According to derived from first-order quasi-harmonic phonons in HSE06 (with r2SCAN's k-mesh correction), Y6WO12 (R-3) has a HSE06-calculated strength of the thermoelastic relaxation at 300 K of 13.18 parts per thousand.
At the derived from first-order quasi-harmonic phonons in HSE06 (with r2SCAN's k-mesh correction) level, Ca2LaTaO6 (Pc) shows a HSE06-calculated strength of the thermoelastic relaxation at 300 K of 11.67 parts per thousand.